With HSE06 on r2SCAN geometries, we obtain for an O atom (bonded to 1 In, 1 Ga and 1 Zn at 1.88 to 2.11 Å) in non-crystalline InGaZnO4 formed by cooling at 3 kelvin per picosecond (quenched structure 5, no defects) (remark: such values missed their lab check; a learned potential made the glass) a C_Q(¹⁷O) of 3.61 MHz. Calculations on the reaction SiHN(CH3)2(a) → SiN(CH3)2(a) + H(a) on IrSi(011), Si termination, b < a < c axis convention with RPBE//rev-vdW-DF2 (remark: not checked against measurements) yield a reaction energy for separately adsorbed reactants and products of 0.50 eV. Calculations on O3 adsorbed on the bare (111) facet of Ni (coverage 1.20 per nm², reacted: split into 3 × O (on Ni), 2 O-O bonds opened) with r2SCAN+rVV10 (remark: this method missed its lab check; other products may be lower) yield an adsorption energy of the reacted state relative to the gas-phase molecule (negative if exothermic) of -9.42 eV. Calculations on H2* + F* → HF* + H* on Mo(321) with rev-vdW-DF2 (remark: not checked against measurements) yield a reaction energy for separately adsorbed reactants and products of 1.04 eV. With r2SCAN+rVV10, we obtain for zinc blende GaN co-doped with 4.17% Ca and 4.17% Ti on the cation sites (relaxed lattice parameters and positions (zero stress), one Ga44Ca2Ti2N48 SQS, no configurational averaging) a cell volume normalised by the number of cation sites of 23.14 Å^3. With r2SCAN+rVV10, we obtain for the reaction Hf-O + HBr → Hf-Br + H-O of one molecule with one Hf-O bond in HfO2 glass (at one 2.12 Å bond picked as typical, with the attacked Hf bonded to 6 O, and the leaving O to 4 Hf at angles of 89°, 102° and 137° to the bond, in the product) (remark: a learned potential made the glass; other bonds change too; the molecule falls apart with no barrier) a net charge on the attacked Hf by Bader partitioning of 2.54 e, an AIM charge on the departing oxygen atom of -1.34 e, a QTAIM charge of the molecule's Br atom of -0.57 e and a net Bader charge on the transferring H of 0.62 e. Calculations on the recoil ejection of Br from the surface of (100) face of silicon, 2×1 reconstructed and covered with one hydrogen per dimer atom, after 0.8 hydrogen atoms per square nanometer are swapped for bromine (Br recoil perpendicular to and away from the surface, outermost site, 1 Br–Si surface bond, cell area 1.18 nm², 0 K) with r²SCAN (remark: this method missed its lab check on differences between elements' cohesive energies) yield a single-point removal energy of neutral Br with no geometry optimization of 3.67 eV. With transition-state theory on r2SCAN+rVV10, we obtain for a single Cu adatom at a B step (with a triangular microfacet), with Si in every second site of its edge, of Cu(111) (remark: this method missed its lab check on barriers; the added element's arrangement is assumed) a per-path rate constant for interlayer hopping down the step at 25 °C of 2.2e+06 s⁻¹, a per-path rate constant for interlayer hopping down the step at 100 °C of 3.5e+07 s⁻¹, a per-path rate constant for interlayer hopping down the step at 250 °C of 8.3e+08 s⁻¹ and a per-path rate constant for interlayer hopping down the step at 400 °C of 4.8e+09 s⁻¹. With B2GP-PLYP-D3(BJ)//ωB97X-D3(BJ), we obtain for the gas-phase dissociative ionization e⁻ + WCl2Br → WCl2⁺ + Br + 2 e⁻ (remark: not checked against measurements) a reaction threshold energy from thermochemistry at 0 K of 11.83 eV. With PBE0-D3(BJ)//ωB97X-D3(BJ), we obtain for the gas-phase dissociation Si(OtBu) → Si + OtBu (remark: not checked against measurements) a 0 K bond dissociation energy of 4.47 eV. Calculations on the etch step (*O)3Si(OH) + HBr(g) → (*O)3SiBr + H2O(g) (HBr replacing OH) on amorphous SiO2 surface with 4.1 OH nm⁻² (starting geometry around one Si atom: Si-O bonds of 1.59, 1.61, 1.64 and 1.65 Å, in a cell of 1.45 nm²) with transition-state theory on ωB97M-V//r2SCAN+rVV10 with a CCSD(T) cluster correction (remark: r2SCAN+rVV10 missed its lab check on barriers; a lower path may exist; one patch of a glass that a learned potential made; one site of one small amorphous model; the surface is metastable, as it has a lower form) yield a log10 of the rate per empty site in s⁻¹ for gas-phase reactant at 1 Torr crossing the barrier at 25 °C of -17.0, a log10 of the rate per empty site in s⁻¹ for gas-phase reactant at 1 Torr crossing the barrier at 250 °C of -8.6, a log10 of the rate per empty site in s⁻¹ for gas-phase reactant at 1 Torr crossing the barrier at 600 °C of -4.0, a base-10 logarithm of the forward rate constant in s⁻¹ at 25 °C, with the adsorbed state as the initial state of -12.1, a base-10 logarithm of the forward rate constant in s⁻¹ at 250 °C, with the adsorbed state as the initial state of -1.3 and a base-10 logarithm of the forward rate constant in s⁻¹ at 600 °C, with the adsorbed state as the initial state of 4.4. Calculations on the aqueous cleavage of the Si-O bond of Si(OSiH3)3-OH (a cluster model of SiO2) by HCl (3 further explicit waters, etchant at 1 mol/L, its parts already together, direct path with no adduct) with ωB97M-V/C-PCM//B3LYP-D4 (remark: this method missed its lab check) yield a complexation free energy at 25 °C (reactant complex minus separated reactants) of 23.1 kJ/mol, a G_rel of the TS (Si–Cl formation + Si–O scission + 2 H transfers, 25 °C, zero at isolated reactants) of 76.3 kJ/mol and a product-complex free energy at 25 °C, referenced to the free reactants of 58.4 kJ/mol. With r2SCAN+rVV10, we obtain for a free-standing (011) slab of polar orthorhombic (Pca21) Hf0.5Zr0.5O2 with 8 cation layers (P ∥ c, alternating Hf/Zr planes, 1 × (OH⁻ on the P+ face, H⁺ on the P− face) adsorbed per 37 Å²) (remark: not checked against measurements) an average bond length d_avg in cation layer 1 counted from the face on the positive side of the polarization of 2.083 angstrom, an average bond length d_avg in cation layer 2 counted from the face on the positive side of the polarization of 2.134 angstrom, an average bond length d_avg in cation layer 3 counted from the face on the positive side of the polarization of 2.143 angstrom, an average bond length d_avg in cation layer 4 counted from the face on the positive side of the polarization of 2.140 angstrom, an average bond length d_avg in cation layer 5 counted from the face on the positive side of the polarization of 2.139 angstrom and an average bond length d_avg in cation layer 6 counted from the face on the positive side of the polarization of 2.137 angstrom. With r2SCAN+rVV10//rev-vdW-DF2, we obtain for the reaction HCl* → Cl* + H* on Mo/Si-terminated tetragonal MoSi2(110) (remark: the same calculation in rev-vdW-DF2 missed its lab check; the saddle is mainly another motion than the bond's breaking) an energy barrier for the surface reaction from the adsorbed initial state of 0.03 eV and an E_TS relative to the gas-phase reactant of -0.52 eV. With B2GP-PLYP-D3(BJ)//ωB97X-D3(BJ), we obtain for gaseous CrS2 (name: chromium disulfide) (remark: not checked against measurements; an electronic state is unsure) a first vertical ionization energy of 8.41 eV and an AIE (cation rearranges) of 6.11 eV. Calculations on an O atom (neighbours Zn at 1.89 Å (which has 4 O), Zn at 1.94 Å (4 O), In at 2.08 Å (5 O)) in amorphous In-Ga-Zn oxide (In:Ga:Zn = 2:1:2) (defect-free, quenched sample 1, 1 eV broadening, energy scale calibrated to ZnO's measured peak) with r2SCAN with half a core hole (remark: not checked against measurements; a learned potential made the glass) yield an O K-edge XANES peak height (absolute cross section, peak 1 of 2) of 0.93 Mb and an O K-edge XAS intensity at the top of peak 2 of 2 (as a cross section) of 1.18 Mb.